r2SCAN on HSE06 geometries run on diamond cubic Si (space group Fd-3m), interstitial Fe next to interstitial H, charge +2, spin 3/2, about Cs symmetry, nucleus: Si with 1 H at 1.59 Å, 3 Si at 2.34 to 2.41 Å and 1 Fe at 2.47 Å, 2.47 Å from the atom with the most spin finished: N↑ − N↓ in the atom's Voronoi cell = 0.008 electrons